Calculated properties

CrHf$_4$NbN$_6$ (P-3m1, no. 164) by GGA-PBEsol -> total magnetic moment per atom 0.14 μB per atom